Computed values

compound; symmetry; experimental value; theory; theoretical Eg [eV]
CeIr3; P63/mmc; CeIr3 (R-3m): band gap = 0 eV (a metal, no gap); r2SCAN meta-GGA; 0.00
Y7FeBr12; P-1; -; r²SCAN+rVV10; 0.17
Heusler SnNiRh2; -; -; HSE06 hybrid DFT; 0.00
RbBeVO4; Pna21; -; HSE06 hybrid DFT; 5.11